{"formula": "Ca3SnH2", "sg": "Cmcm", "case": "at 600 K", "xc": "DFT (r2SCAN)", "frequency below which heat is carried in 100 nm grains (50%) [cm-1]": 59, "frequency below which heat is carried in 100 nm grains (90%) [cm-1]": 217}
{"formula": "Sr₄OI₆", "sg": "P6₃mc, no. 186", "case": "temperature: 300 K", "xc": "r2SCAN+rVV10", "frequency below which heat is carried in 100 nm grains (50%) [cm-1]": 27, "frequency below which heat is carried in 100 nm grains (90%) [cm-1]": 100}
{"formula": "SrRuVO6", "sg": "P3", "case": "at 300 K", "xc": "DFT (r2SCAN)", "frequency below which heat is carried in 100 nm grains (50%) [cm-1]": 70, "frequency below which heat is carried in 100 nm grains (90%) [cm-1]": 182}
{"formula": "MgTi2O5", "sg": "Cmcm", "case": "at 300 K", "xc": "DFT (r2SCAN)", "frequency below which heat is carried in 100 nm grains (50%) [cm-1]": 111, "frequency below which heat is carried in 100 nm grains (90%) [cm-1]": 513}